We ran r²SCAN on the (100) surface of Sr4Zr3TiO12 in P-1 and found that its γ_surf is 1.30 J m⁻².